{"formula": "Be2Mg2STe3", "sg": "P-4m2", "xc": "DFT-LDA", "remark": "doubtful", "m_h* (harmonic average over directions) [m_0]": 0.377}
{"formula": "KRbSnCl6", "sg": "P3m1", "xc": "DFT (PBEsol)", "remark": "doubtful", "m_h* (harmonic average over directions) [m_0]": 1.640}
{"formula": "CsNaS", "sg": "R-3m", "xc": "mBEEF", "remark": "doubtful", "m_h* (harmonic average over directions) [m_0]": 4.459}
{"formula": "Mg4Zn4S5Se3", "sg": "P3m1", "xc": "DFT-LDA", "m_h* (harmonic average over directions) [m_0]": 0.436}
{"formula": "Mg2CdZnS4", "sg": "R3m", "xc": "r²SCAN+D3(BJ)", "m_h* (harmonic average over directions) [m_0]": 1.188}
{"formula": "BeZnTeS", "sg": "Cm", "xc": "DFT (PBEsol)", "m_h* (harmonic average over directions) [m_0]": 0.311, "shear modulus (VRH average) [GPa]": 37.22, "Young's modulus (Voigt–Reuss–Hill average) [GPa]": 94.32, "maximum zone-centre phonon frequency ω_max of the modelled cell [cm⁻¹]": 536.6, "energy of mixing ΔE_mix (reference states: BeZnS2 and BeZnTe2, both in space group Cm) [meV/atom]": 56.39, "ν_H": 0.267}
{"formula": "Pb2ScTaO6", "sg": "P4/mmm", "xc": "HLE17", "remark": "doubtful", "m_h* (harmonic average over directions) [m_0]": 0.647}
{"formula": "ScInCl4Br2", "sg": "C2", "xc": "DFT-LDA", "remark": "doubtful", "m_h* (harmonic average over directions) [m_0]": 1.190}
{"formula": "MgHgSn2As4", "sg": "I-4", "xc": "HISS+SOC", "m_h* (harmonic average over directions) [m_0]": 0.114, "energy of mixing ΔE_mix (reference states: HgSnAs2 and MgSnAs2, both in space group I-42d) [meV/atom]": -0.415}
{"formula": "HfGe5N8", "sg": "I-4", "xc": "DFT (PBEsol)", "remark": "doubtful", "m_h* (harmonic average over directions) [m_0]": 1.068}
{"formula": "CaPdAs2O6", "sg": "R3", "xc": "WC", "remark": "doubtful", "m_h* (harmonic average over directions) [m_0]": 6.589}
{"formula": "Be2Al2Si2P5N", "sg": "P1", "xc": "r2SCAN meta-GGA", "m_h* (harmonic average over directions) [m_0]": 0.530, "maximum zone-centre phonon frequency ω_max of the modelled cell [cm⁻¹]": 672.5, "energy of mixing ΔE_mix (reference states: BeAlSiN3 and BeAlSiP3, both in space group Cc) [meV/atom]": 157.3}
{"formula": "NaBeAs", "sg": "P4/nmm", "xc": "SCAN", "m_h* (harmonic average over directions) [m_0]": 0.302, "total energy with respect to the P63/mmc structure [meV/atom]": 25.28}
{"formula": "Rb2HfCl4Br2", "sg": "I4/m", "xc": "DFT (PBEsol)", "remark": "doubtful", "m_h* (harmonic average over directions) [m_0]": 1.857}
{"formula": "RbCdInCl6", "sg": "P312", "xc": "r²SCAN+D3(BJ)-ATM", "remark": "doubtful", "m_h* (harmonic average over directions) [m_0]": 6.851}
{"formula": "KBa2AgBr6", "sg": "R3", "xc": "r2SCAN meta-GGA", "remark": "doubtful", "m_h* (harmonic average over directions) [m_0]": 5.077}
{"formula": "Ca3AlAsO3", "sg": "P63/mmc", "xc": "r2SCAN meta-GGA", "m_h* (harmonic average over directions) [m_0]": 0.603}
{"formula": "Al6P3AsSb2", "sg": "P3m1", "xc": "r2SCAN meta-GGA", "m_h* (harmonic average over directions) [m_0]": 0.286}
{"formula": "MgIn2SnO6", "sg": "P-3m1", "xc": "r²SCAN+rVV10", "m_h* (harmonic average over directions) [m_0]": 0.850}
{"formula": "CsBaBr3", "sg": "Pnma", "xc": "r2SCAN meta-GGA", "m_h* (harmonic average over directions) [m_0]": 1.816}
{"formula": "Ag4HF3", "sg": "Pm-3m", "xc": "AM05", "m_h* (harmonic average over directions) [m_0]": 0.502}
{"formula": "Pb6SSe3Te2", "sg": "C2/m", "xc": "r2SCAN meta-GGA", "remark": "doubtful", "m_h* (harmonic average over directions) [m_0]": 0.146}
{"formula": "Rb2InBr5", "sg": "P4/mmm", "xc": "r2SCAN meta-GGA", "remark": "doubtful", "m_h* (harmonic average over directions) [m_0]": 1.180}
{"formula": "Ba2AgP", "sg": "R-3m", "xc": "r2SCAN meta-GGA", "m_h* (harmonic average over directions) [m_0]": 1.110, "shear modulus (VRH average) [GPa]": 12.91, "Young's modulus (Voigt–Reuss–Hill average) [GPa]": 32.67, "elastic stiffness c11 [GPa]": 44.39, "elastic stiffness c12 [GPa]": 13.90}